When the reaction O-H* + Hf(NMe2)4 → O-Hf(NMe2)3* + HNMe2 (Hf(NMe2)4 = tetrakis(dimethylamido)hafnium) at a full inhibitor layer of butylphosphonic acid (bound by BuPO3H2 + OH* → PC4H10O3* + H2O; 3.4 per nm²), less one molecule per cell, on a-SiO$_{2}$ slab with 4.1 surface OH per nm² (surface cell area 1.45 nm²) is calculated with r2SCAN+rVV10 (remark: an unconfirmed saddle; one patch of a glass that a learned potential made; the slab has a lower form), the Bader atomic charge of the O atom taking part in the reaction, at the transition state is -1.60 e, the Bader atomic charge of the H atom taking part in the reaction, at the transition state is 0.44 e, the Bader atomic charge of the Hf atom taking part in the reaction, at the transition state is 2.52 e and the Bader atomic charge of the N atom taking part in the reaction, at the transition state is -1.17 e. We ran r2SCAN+rVV10 on the etch step CCl4(g) → CCl3 (near the surface, with no covalent bond to it) + Cl (on 1 Al), where the CCl3 is held as a cation (CCl4 breaking its C-Cl bond) on clean (0001)-oriented α-Al$_{2}$O$_{3}$ slab (1.37 nm² supercell) and found that its q$_{TS}$(O) of the reacting atom (Bader) is -1.71 e, its q$_{TS}$(Al) of the reacting atom (Bader) is 2.56 e, its q$_{TS}$(C) of the reacting atom (Bader) is 0.49 e and its q$_{TS}$(Cl) of the reacting atom (Bader) is -0.75 e. When the reaction Ru(tmm)(CO)3 → Ru(tmm)(CO)2* + CO (Ru(tmm)(CO)3 = tricarbonyl(trimethylenemethane)ruthenium) at a full inhibitor layer of butylphosphonic acid (bound by BuPO3H2 + OH* → PC4H10O3* + H2O; 3.3 per nm²) on amorphous HfO2 with 6.7 OH per nm² (1.19 nm² cell) is calculated with r2SCAN+rVV10 (remark: an unconfirmed saddle; one patch of a glass that a learned potential made), the Bader atomic charge of the O atom taking part in the reaction, at the transition state is -1.23 e, the Bader atomic charge of the Ru atom taking part in the reaction, at the transition state is 0.90 e and the Bader atomic charge of the C atom taking part in the reaction, at the transition state is 1.18 e.